Within DFT-HSE06, BaLaCoSe<sub>4</sub> (#107) is found to have a volume per atom of 25.9 Å3/atom.

Ag3Ge (Pm-3m) was studied in DFT-PBEsol, where its bulk resistivity at room temperature equals 11.4 uOhm cm.

Within r2SCAN+SOC, ZrRhPdPt (#47) is found to have a ΔE<sub>f</sub> of -0.91 eV atom⁻¹.

Within vdW-DF-cx, HgGa4Bi4Te (R3m) (remark: doubtful: it includes the strain energy of another functional's geometry) is found to have a ΔE<sub>f</sub> of 0.05 eV atom⁻¹.